When GaNbP2O12S (Cc) is calculated with r2SCAN, the avg. Bader charge (Ga) is 2.20 e, the avg. Bader charge (Nb) is 3.00 e, the avg. Bader charge (P) is 3.92 e, the avg. Bader charge (S) is 4.17 e and the avg. Bader charge (O) is -1.43 e.

When Bi3Ca8Sb3 (C2) is calculated with r2SCAN+rVV10 (remark: metallic, and in good metals electrons carry most of the heat), the bulk-to-shear modulus ratio is 2.08, the longitudinal wave speed c_L is 3.63 km/s, the shear wave velocity is 1.97 km/s, the Debye velocity is 2.19 km/s, the Debye temperature is 209 K and the minimum phonon thermal conductivity is 0.43 W m-1 K-1.

We ran r2SCAN+rVV10 on KN2SO2F5 (P21/m) and found that its shortest N–O bond length is 1.25 Å, its d_NN(N–N) is 1.32 Å, its shortest S–F bond length is 1.59 Å and its shortest K–O bond length is 2.74 Å.

We ran r2SCAN on Zr2SnGeTe2 (P-4m2) and found that its imaginary dielectric function ε_2 (interband only) at 3 eV is 19 and its imaginary dielectric function ε_2 (interband only) at 5 eV is 12.

When PtLi2Cl4 (P4/mmm) is calculated with r2SCAN, the shortest Pt–Cl bond length is 2.30 Å and the shortest Li–Cl bond length is 2.91 Å.

We ran r2SCAN+rVV10 shifted to the HSE06 gap on Gd6BCl12 (R-3) and found that its refractive index at 589 nm (E ⊥ c) is 2.71 and its refractive index at 589 nm for light polarized along c is 2.72.

We ran r2SCAN+rVV10 on NpLa2Rb3Se6 (C2/m) and found that its magnetic moment per atom is 0.33 μ_B/atom.

We ran r2SCAN on GaPd2U (Pnma) and found that its calculated energy gap is 0.00 eV. Experimentally, it has a band gap of 0 eV (YPd2Si type, a metal, no gap).

We ran r2SCAN on Mn5Si3 (Cmmm) and found that its resistivity–mean free path product along the worst axis is 31.1 ×10⁻¹⁶ Ω m².

When Rh6RuFe (P4/mmm) is calculated with r2SCAN, the average Bader volume per Fe atom is 10.0 Å3, the average Bader volume per Ru atom is 13.4 Å3 and the average Bader volume per Rh atom is 14.2 Å3.

We ran r2SCAN+rVV10 on SnInPmBr6 (P-31c) and found that its volume per atom is 36.9 Å^3/atom.

When Ga2Pd2YSr (P-3m1) is calculated with r2SCAN, the gallium 4p occupation number per atom is 2.4 and the occupied Ga 4p band center relative to the Fermi level is -2.13 eV.

We ran r2SCAN on Sn2Au9Sr (R-3m) and found that its PDOS(E_F) of strontium 4d orbitals per eV per atom of Sr is 0.28, its PDOS(E_F) of gold 5d orbitals per eV per atom of Au is 0.074, its PDOS(E_F) of tin 5s orbitals per eV per atom of Sn is 0.090 and its PDOS(E_F) of tin 5p orbitals per eV per atom of Sn is 0.54.

We ran r2SCAN on PtCoFe (P63/mmc) and found that its iron 3d occupation number per atom is 6.6, its occupied Fe 3d band center relative to the Fermi level is -3.10 eV, its cobalt 3d occupation number per atom is 7.8, its occupied Co 3d band center relative to the Fermi level is -2.39 eV, its platinum 5d occupation number per atom is 9.0 and its occupied Pt 5d band center relative to the Fermi level is -3.85 eV.

When Pu2Br3Cl (C2/m) is calculated with r2SCAN+U, the shortest Pu–Cl bond length is 2.93 Å and the shortest Pu–Br bond length is 3.04 Å.

We ran r2SCAN on AlInPd2Ni2Zr2 (P-4m2) and found that its formation energy from the elements is -0.63 eV/atom.

We ran r2SCAN+rVV10 on NH4N5 (Pcca) and found that its K_0 is 24 GPa.

When Fe2PbCl8 (C2/m) is calculated with r2SCAN+U+rVV10, the lead 6s occupation number per atom is 2.0, the Pb 6s-band center vs. VBM (occupied states) is -5.91 eV, the lead 6p occupation number per atom is 1.2, the iron 3d occupation number per atom is 5.8, the Fe 3d-band center vs. VBM (occupied states) is -5.28 eV and the chlorine 3p occupation number per atom is 5.5.

When CoCuF4 (Cmmm) is calculated with r2SCAN+U, the local magnetic moment on Cu is -0.77 μ_B and the local magnetic moment on Co is 2.60 μ_B.

We ran r2SCAN on Am3Fr2O6 (C2/m) and found that its saturation magnetization is 0.83 T and its P(E_F) is 100 %.

We ran r2SCAN+U on VSc2ZnO6 (P1) and found that its magnetic moment per atom is 0.10 μ_B/atom.

We ran r2SCAN shifted to the HSE06 gap on WLa2C3 (Cmce) and found that its index of refraction for a-polarized light (589 nm) is 3.61, its real part of the refractive index for E ∥ b at 589 nm is 4.03 and its refractive index at 589 nm for light polarized along c is 3.41.

We ran r2SCAN on half-Heusler BiPdDy and found that its volume per atom is 24.7 Å^3/atom.

We ran r2SCAN on YMn2P2 (I4/mmm) and found that its volume per atom is 16.1 Å^3/atom.

We ran r2SCAN on Ir3MnLa2Si4 (P-4m2) and found that its elastic constant C11 is 205 GPa, its elastic constant C12 is 116 GPa, its elastic constant C13 is 115 GPa, its elastic constant C33 is 220 GPa, its elastic constant C44 is 77.5 GPa and its elastic constant C66 is 36.5 GPa.

When Sn-119 Mossbauer data on SnPd5Y (P4/mmm) is calculated with r2SCAN, the δ_IS (Sn, rel. to CaSnO3 or SnO2) is 1.64 mm/s, the ΔE_Q(Sn) is 0.29 mm/s, the V_zz at the Sn nucleus is -3.50 ×10²¹ V/m² and the EFG asymmetry parameter η at the Sn site is 0.00.

We ran r2SCAN with spin–orbit coupling on PdSiS (Pca21) and found that its spin splitting of the valence band is 5 meV and its conduction-electron spin splitting is 26 meV.

When Al3Ru4Si (P4/mmm) is calculated with r2SCAN, the ħω_p is 6.74 eV, the RMS Fermi velocity is 5.95 ×10⁵ m/s, the ρ_0 × λ is 7.51 ×10⁻¹⁶ Ω m², the lowest plasma frequency ω_p is 5.42 eV, the maximum Drude plasma frequency is 7.31 eV and the resistivity × MFP along the best axis is 6.65 ×10⁻¹⁶ Ω m².

We ran r2SCAN+rVV10 on PdCs2I2Br2 (Pmm2) and found that its hole mass along the b-axis is 1.4 m₀, its m_h* (∥ c) is 2.3 m₀ and its effective mass of holes in the a direction is 4.3 m₀.

We ran r2SCAN+rVV10 on PaLi2Cs2Se4 (C2/m) and found that its Se 4p-band center vs. VBM (occupied states) is -2.81 eV.

When Ta6ErCsBr18 (P-31c) is calculated with r2SCAN+rVV10, the formation energy from the elements is -1.30 eV/atom.

We ran r2SCAN on Ca3WN3 (P63/m) and found that its number of interstitial electrons per formula unit is 0.10.